Calculated properties

Formula; Space group; Method; Remark; Result
sodium silver technetium fluoride (NaAg2TcF8); P2/m; r2SCAN+rVV10 shifted to the HSE06 gap; -; "computed optical absorption onset relative to Eg 0.09 eV; E_onset (direct absorption, α = 10/μm) 0.89 eV; ideal solar cell efficiency for a 0.5 μm thick absorber with direct absorption only 22.3 %"
francium iron telluride (FrFe2Te3); Cmcm; r2SCAN+rVV10 shifted to the HSE06 gap; -; "computed optical absorption onset relative to Eg 0.12 eV; E_onset (direct absorption, α = 10/μm) 1.84 eV; absorption coefficient at 589 nm from direct transitions 29 per μm; ideal solar cell efficiency for a 0.5 μm thick absorber with direct absorption only 27.8 %"
calcium yttrium tantalum nitride (Ca2YTaN4); P2/m; r2SCAN shifted to the HSE06 gap; -; "computed optical absorption onset relative to Eg 1.05 eV; E_onset (direct absorption, α = 10/μm) 2.14 eV; absorption coefficient at 589 nm from direct transitions 8.9 per μm; ideal solar cell efficiency for a 0.5 μm thick absorber with direct absorption only 12.5 %"
C18H16Cl4N2O2; P-1; r2SCAN+rVV10 shifted to the HSE06 gap; -; "computed optical absorption onset relative to Eg 0.07 eV; E_onset (direct absorption, α = 10/μm) 2.69 eV; absorption coefficient at 589 nm from direct transitions 0.00 per μm; ideal solar cell efficiency for a 0.5 μm thick absorber with direct absorption only 10.7 %"
V(PO4)F; P-1; r2SCAN+U shifted to the HSE06 gap; -; "computed optical absorption onset relative to Eg 0.15 eV; E_onset (direct absorption, α = 10/μm) 3.89 eV; absorption coefficient at 589 nm from direct transitions 0.00 per μm; ideal solar cell efficiency for a 0.5 μm thick absorber with direct absorption only 9.7 %"
K2Hg3Ge2S8; Aea2; r2SCAN+rVV10 shifted to the HSE06 gap; -; "computed optical absorption onset relative to Eg 0.93 eV; E_onset (direct absorption, α = 10/μm) 3.63 eV; absorption coefficient at 589 nm from direct transitions 0.00 per μm; ideal solar cell efficiency for a 0.5 μm thick absorber with direct absorption only 1.8 %"
Rb2AgHg2Cl8; C2/m; r2SCAN+rVV10 shifted to the HSE06 gap; -; "computed optical absorption onset relative to Eg 0.01 eV; E_onset (direct absorption, α = 10/μm) 1.68 eV; absorption coefficient at 589 nm from direct transitions 0.00 per μm; ideal solar cell efficiency for a 0.5 μm thick absorber with direct absorption only 10.8 %"
AmTiSiO5; Cc; r2SCAN+U shifted to the HSE06 gap; -; "computed optical absorption onset relative to Eg 0.03 eV; E_onset (direct absorption, α = 10/μm) 1.10 eV; absorption coefficient at 589 nm from direct transitions 2.1 per μm; ideal solar cell efficiency for a 0.5 μm thick absorber with direct absorption only 24.0 %"
calcium zinc iridium oxide (CaZnIrO5); C2/c; r2SCAN shifted to the HSE06 gap; -; "computed optical absorption onset relative to Eg 0.15 eV; E_onset (direct absorption, α = 10/μm) 1.80 eV; absorption coefficient at 589 nm from direct transitions 24 per μm; ideal solar cell efficiency for a 0.5 μm thick absorber with direct absorption only 27.2 %"
potassium silver protactinium selenide (K2Ag2PaSe4); C2/m; r2SCAN+rVV10 shifted to the HSE06 gap; -; "computed optical absorption onset relative to Eg 0.26 eV; E_onset (direct absorption, α = 10/μm) 3.74 eV; absorption coefficient at 589 nm from direct transitions 0.43 per μm; ideal solar cell efficiency for a 0.5 μm thick absorber with direct absorption only 11.2 %"
La2SeSF2; P4mm; r2SCAN shifted to the HSE06 gap; -; "computed optical absorption onset relative to Eg 0.61 eV; E_onset (direct absorption, α = 10/μm) 3.87 eV; absorption coefficient at 589 nm from direct transitions 0.00 per μm; ideal solar cell efficiency for a 0.5 μm thick absorber with direct absorption only 8.3 %"
lithium dysprosium scandium selenide (Li4DySc3Se8); R-3m; r2SCAN shifted to the HSE06 gap; 4f levels left out; "computed optical absorption onset relative to Eg 0.85 eV; E_onset (direct absorption, α = 10/μm) 3.07 eV; absorption coefficient at 589 nm from direct transitions 0.0072 per μm; ideal solar cell efficiency for a 0.5 μm thick absorber with direct absorption only 5.2 %"